Computed values

According to r2SCAN on r2SCAN+rVV10 geometries, a surface Ga atom (bonded to H and 3 O; 0.2 Å below the adsorbate-free surface's top heavy atom) beside reacted B2H6 (split into B2H5 (on O) and H (on Ga)) on beta-Ga2O3 (010) (clean surface) (coverage 0.73 per nm²) (remark: the surface is metastable, as it has a lower form; other products may be lower) has a Bader charge on Ga in the ground state of 1.61 e and a q_Bader(Ga) with the core hole (hole charge included) of 1.99 e. According to r2SCAN+rVV10, the reaction Al-N + H2S → Al-SH + H-N of one molecule with one Al-N bond in glassy AlN (at one 1.81 Å bond picked for a low transition state and for a low product, with the attacked Al bonded to 4 N, and the leaving N to 4 Al at angles of 86°, 109° and 126° to the bond, in the product) (remark: a learned potential made the glass; other bonds change too; the attacked bond doesn't fully break) has a r(Al_attacked–N_leaving) of 1.85 Å, a distance between the attacked Al and the S of the molecule of 2.35 Å, a r(S_mol···H_transferred) of 2.74 Å and an internuclear distance r from the migrating H to the leaving-group N of 1.03 Å. At the DFT-PBEsol level, the band of the antisymmetric deformation of CH3 bonded to C (2 modes per cell) at the reacting site after the step O-SiMe3* + ZnEt2 → O-ZnEt* + SiMe3Et (earlier: SiMe3(NMe2) binds at O-H and loses NMe2 as HNMe2) on hydroxylated α-Al2O3(0001) slab bearing 15.3 bridging OH per square nanometer of surface (1.4 nm² cell) (remark: such values missed their lab check in r2SCAN+rVV10; another conformer than in r2SCAN+rVV10; the product may have lower forms) shows an intensity-weighted mean harmonic frequency of 1417 cm^-1. At the DFT-r2SCAN level, interstitial F in zinc-blende GaAs (F-43m) (charge +1) (remark: rough, as an atom is too loosely held to be harmonic; its structure depends on the supercell's size) shows an on-site force constant of F along the softest direction of 0.4 eV/Å², a F self-force constant in the principal direction of intermediate stiffness of 2.0 eV/Å² and a maximum principal value of the onsite force-constant tensor Φii of the fluorine atom of 17.8 eV/Å². According to DD-r2SCAN, F in an interstitial position next to Hf substituting for Si in alpha-quartz silica (#154) (net spin 0 μB at charge +1 and 1 μB at charge 0, in a metastable form at charge +1) (remark: the same atoms are lower as another defect; a lower electronic state was found; such values missed their lab check) has a reorganization energy in charge state +1, from the optimized geometry of charge state 0 of 2.94 eV and a reorganization energy in charge state 0, from the optimized geometry of charge state +1 of 5.35 eV. At the HSE06 ΔSCF on r2SCAN geometries level, F substituting for N next to Cd substituting for Ga in hexagonal gallium nitride (charge +1, atom: Cd with 3 N at 2.13 to 2.14 Å and 1 F at 2.39 Å, part of the defect) (remark: such values missed their lab check, which had only other elements) shows a ΔEB(Cd 3d) relative to Cd_Ga (q = -1) of 1.51 eV. At the optB88-vdW//rev-vdW-DF2 level, the reaction MoF5* + SiI3* → MoF4* + SiFI3* on Si-terminated hexagonal MoSi2(10-11) (remark: the same calculation in rev-vdW-DF2 missed its lab check; the surface itself rearranges; an adsorbate has partly split; the path's real top is probably higher; only an estimate, as no saddle converged) shows an activation energy relative to the separately adsorbed reactants of 1.59 eV. At the DFT-PBEsol level, titanium atoms randomly occupying aluminum lattice sites in rhodium aluminide (#221) (11.8 per 100 lattice sites, or 24% of the Al sites) shows a typical nearest-neighbor distance d(Ti–Ti) of 3.07 Å, a typical nearest-neighbor distance from Ti to Al of 2.97 Å, a typical nearest-neighbor distance from Ti to Rh of 2.58 Å, a typical nearest-neighbor distance d(Al–Al) of 2.98 Å, a typical nearest-neighbor distance from Al to Rh of 2.58 Å and a typical nearest-neighbor distance d(Rh–Rh) of 2.98 Å.